{"formula": "Ba2CrO4", "sg": "P2_1/c, #14", "xc": "HSE06", "calculated direct gap E_g^dir [eV]": 3.50}